Simulation summary

With LAK, we obtain for Al5W (P6322) (r2SCAN-optimized geometry) a mean Fermi velocity of 8.40 ×10⁵ m/s.